- trigonal ScInCr2O8 (P-3m1, #164): r2SCAN (remark: doubtful: two programs disagree under PBEsol) ΔH_f -2.09 eV per atom
- BaMg2PNO8 (P3): PBEsol ΔH_f -2.11 eV per atom
- trigonal SrPb5Te6 (P-31m, #162): N12 ΔH_f -0.49 eV per atom
- tetragonal ScMnSi (P4/nmm, #129): mBEEF (remark: doubtful: it includes the strain energy of another functional's geometry) ΔH_f -0.55 eV per atom
- tetragonal TiVSn (I4/mmm, #139): HSE06 (remark: doubtful: it includes the strain energy of another functional's geometry) ΔH_f -0.22 eV per atom
- cubic La6NiSn2 (Fm-3m, #225): HSE06 (remark: doubtful: it includes the strain energy of another functional's geometry) ΔH_f -0.49 eV per atom
- hexagonal Mg4Pd2GaAl (P-6m2, #187): LDA (remark: doubtful: it includes the strain energy of another functional's geometry) ΔH_f -0.52 eV per atom
- tetragonal Zr3Te (P4/mmm, #123): r2SCAN ΔH_f -0.49 eV per atom